Li5CrCl8 (lithium chromium chloride) [Cmmm] by r²SCAN+U → modulus of elasticity in shear 16.5 GPa, Young's modulus 40.8 GPa, Poisson coefficient 0.24, ρ_calc 2.31 g/cm³, bulk modulus B 25.7 GPa, universal anisotropy index A^U 0.21
intermetallic Ca3Pt3Al [Cmcm] by DFT (r2SCAN) → elastic modulus c44 37.3 GPa, elastic modulus c55 33.1 GPa, elastic modulus c66 38.1 GPa
F2O6S2Zn [P-3] by r²SCAN with spin–orbit coupling → valence-band spin splitting 0.00 meV, spin-splitting parameter α of the valence band 0.00 eV Å, conduction-band spin splitting Δ_c 0.00 meV, conduction-band spin-splitting coefficient α 0.00 eV Å
TlAg2RhF8 [P2/m] by DFT (r2SCAN) → electron effective mass m* 0.95 m0
RbCuCdO2 (rubidium copper cadmium oxide) [P2/c] by hybrid DFT (HSE06) → computed minimum vertical gap between the valence and conduction bands 3.00 eV, computed electronic band gap E_g with SOC included 2.75 eV
CuSbTe [Pnma] by r²SCAN+rVV10 → volume per atom 27.9 Å3/atom
Na4CdSi2Se6 [C2] by DFT (r2SCAN) → average Bader charge of Na 0.86 e, average Bader charge of Cd 0.92 e, average Bader charge of Si 1.69 e, average Bader charge of Se -1.29 e
intermetallic La2Fe [C2/m] by DFT (r2SCAN) → average QTAIM atomic volume of La 32.1 Å3, average QTAIM atomic volume of Fe 25.4 Å3
Mn2TiS6 (manganese titanium sulfide) [P-3m1] by r²SCAN+rVV10 → modulus of elasticity in shear 27.8 GPa, Young's modulus 67.7 GPa, Poisson coefficient 0.22, ρ_calc 3.47 g/cm³, bulk modulus B 29.7 GPa, universal anisotropy index A^U 4.8
C9H11CdClN6O [P-1] by r²SCAN+rVV10 → electron m* at 11° relative to [1−1−1] 41 m0
LuYO3 [Pnma] by r²SCAN with spin–orbit coupling → valence-band spin splitting 0.00 meV, spin-splitting parameter α of the valence band 0.00 eV Å, conduction-band spin splitting Δ_c 0.00 meV, conduction-band spin-splitting coefficient α 0.00 eV Å
intermetallic HfZrIr [Pnma], 193Ir Mössbauer effect by DFT (r2SCAN) → δ_IS (Ir, rel. to Ir metal) 2.40 mm/s
B2FeGaO6 [R-3] by r²SCAN+U → pressure derivative of the band gap 13.6 meV/GPa, computed derivative of the band gap with respect to ln V -2.70 eV, computed direct-gap volume deformation potential a_V -2.54 eV, logarithmic derivative of the magnetic moment with respect to volume 0.01, bulk modulus B 199 GPa
Ta2NbTe6 (tantalum niobium telluride) [C2/m] by r²SCAN+rVV10 → reflectivity (450 nm) 37 %, reflectivity (550 nm) 39 %, reflectivity (633 nm) 42 %, reflectivity (650 nm) 42 %
C14H14BrFO [P1] by r²SCAN+rVV10 → elastic modulus c44 4.5 GPa, elastic modulus c55 6.7 GPa, elastic modulus c66 14.2 GPa, elastic modulus c14 0.5 GPa, elastic modulus c15 -1.4 GPa, elastic modulus c16 3.8 GPa
intermetallic YRh4Sn3 [R-3m] by DFT (r2SCAN) → mean imaginary dielectric constant ε₂ due to interband transitions at wavelengths of 800 to 2500 nm 31
Br2Cs2I4Sn [C2/m] by r²SCAN with spin–orbit coupling → valence-band spin splitting 0.00 meV, spin-splitting parameter α of the valence band 0.00 eV Å, conduction-band spin splitting Δ_c 0.00 meV, conduction-band spin-splitting coefficient α 0.00 eV Å
C20H14CdO10 [P-1] by r²SCAN+rVV10 → O 2p orbital occupancy per atom 4.7, barycentre of the filled part of the O 2p band referenced to the valence band edge E_v -3.68 eV
RbK2PbCl5 (rubidium potassium lead chloride) [Immm] by r²SCAN shifted to the HSE06 gap with spin–orbit coupling → refractive index in the long-wavelength limit 1.72, electronic part of the relative permittivity (ε_el) 2.96, refractive index at a wavelength of 589 nm 1.78, zero-frequency electronic birefringence Δn(0) 0.097, Δn at 589 nm 0.151, Abbe coefficient 13
intermetallic HfMoSn [I4mm] by DFT (r2SCAN) → volume per atom 19.2 Å3/atom
double perovskite CuO6Sr2Te by DFT (r2SCAN) → O 2p orbital occupancy per atom 5.2, barycentre of the filled part of the O 2p band referenced to the valence band edge E_v -2.83 eV
intermetallic Zr2Cu7 [C2/m] by DFT (r2SCAN) → nearest-neighbour spacing d(Cu–Cu) 2.40 Å, minimum zirconium–copper bond distance d_min 2.78 Å
C6H24Br2N4O2 [P21/c] by r²SCAN+rVV10 → electron DOS mass m_de 1.1 m0, N_c at 300 K 2.7e+19 cm^-3, energy difference between the first and second conduction bands 0.07 eV, effective mass of a hole (m*_h) 2.7 m0, density-of-states mass m_d* for holes 2.8 m0, effective density of states in the valence band at 300 K 1.2e+20 cm^-3
K4Na2BiP (potassium sodium bismuth phosphide) [P-6m2] by r²SCAN+rVV10 → Bi-site V_zz 10.7 ×10²¹ V/m², EFG asymmetry parameter η at the Bi site 0.00, Bi quadrupolar coupling constant C_Q (absolute value) 109 MHz, highest Bi NQR frequency 18.2 MHz, P-site V_zz -1.29 ×10²¹ V/m², EFG asymmetry parameter η at the P site 0.00